At the r2SCAN+rVV10 level, TbAs (100)/MgAl2O4 (100) shows a shortest distance across of 2.16 Å.